Simulation summary

rutile MgF2 (P42/mnm), As on Mg's site by G0W0@r²SCAN + r²SCAN relaxation energies (remark: an unsure finite-size correction; the host's gap may be too narrow; not converged with the cell's size; not checked against measurements) -> transition level above valence band (-2/-3) 10.74 eV
fluorite CaF2, Zn at the Ca position by G0W0@r²SCAN + r²SCAN relaxation energies (remark: the host's gap may be too narrow; the carriers probably lie mostly on the host's atoms; not converged with the cell's size; not checked against measurements) -> transition level above valence band (0/-2) 9.34 eV
β-Si3N4 (P63/m), Ti on Si's site by DD-RSH-CAM (remark: less sure for a partly filled d or f shell; a charge may not be stable; the carriers may be the host's own; this method missed its lab check) -> transition level above valence band (-2/-3) 6.79 eV, transition level below conduction band (-2/-3) 0.09 eV
wurtzite ZnO, Ag at the Zn position by hybrid DFT (HSE06) (remark: less sure for a partly filled d or f shell; the host's gap may be too narrow) -> transition level above valence band (+1/0) 0.33 eV, transition level below conduction band (+1/0) 2.21 eV, transition level above valence band (0/-1) 1.12 eV, transition level below conduction band (0/-1) 1.42 eV [expt.: ZnO (P63mc): defect level above the valence band = 200 meV (for Ag, acceptor, approximate), defect level below the conduction band = 0.23 eV (for Ag, acceptor, Zn site)]
2H-WSe2, Zr at the W position by hybrid DFT (HSE06) (remark: less sure for a partly filled d or f shell; a lower state may be missing) -> transition level above valence band (0/-1) 0.24 eV, transition level below conduction band (0/-1) 1.27 eV
substitutional P on the Se site in freestanding InSe monolayer by r²SCAN+rVV10 (remark: such values missed their lab check) -> transition level above valence band (+1/0) 0.34 eV, transition level below conduction band (+1/0) 1.73 eV, transition level relative to the vacuum level (+1/0) -5.93 eV, transition level above valence band (0/-1) 0.97 eV, transition level below conduction band (0/-1) 1.10 eV, transition level relative to the vacuum level (0/-1) -5.30 eV
α-Al2O3 (R-3c), Co interstitial defect, net spin 3 μB at charge +2 and 2 μB at charge +1 by hybrid DFT (HSE06) -> transition level above valence band (+2/+1) 3.58 eV, transition level below conduction band (+2/+1) 4.53 eV
Cr_Zr defect in a free-standing 1T-ZrS2 monolayer by dielectric-dependent range-separated hybrid r²SCAN (remark: the defect holds the carrier little better than the perfect sheet does; such values missed their lab check) -> transition level above valence band (+2/+1) 0.09 eV, transition level below conduction band (+2/+1) 2.76 eV, transition level relative to the vacuum level (+2/+1) -7.41 eV
N_O in amorphous In-Ga-Zn-O (In:Ga:Zn = 3:1:1), at an O site originally bonded to In at 2.10 Å, In at 2.18 Å, In at 2.23 Å, In at 2.40 Å by HSE06 (relaxed in HSE06) (remark: a learned potential made the glass; not checked against measurements, and a related check on crystals missed; one site in one model) -> transition level above valence band (+1/-1) 1.22 eV
Mo-site Hf in free-standing 2H-MoS2 single layer by rev-vdW-DF2 (remark: such values missed their lab check) -> transition level above valence band (-1/-2) 1.64 eV, transition level below conduction band (-1/-2) 0.09 eV, transition level relative to the vacuum level (-1/-2) -4.52 eV
alpha-Ga2O3 (R-3c), Si on O's site by r²SCAN with HSE06 band edges (remark: an unsure finite-size correction; the host's gap may be too narrow) -> transition level above valence band (+6/+4) 2.40 eV, transition level below conduction band (+6/+4) 2.24 eV, transition level above valence band (+4/+2) 3.68 eV, transition level below conduction band (+4/+2) 0.96 eV
MgO (Fm-3m), P on O's site, net spin 0 μB at charge +3 and 1 μB at charge +2 by hybrid DFT (HSE06) (remark: it has rearranged away from the named sites; one charge is never the lowest (negative U)) -> transition level above valence band (+3/+2) 2.48 eV, transition level below conduction band (+3/+2) 4.06 eV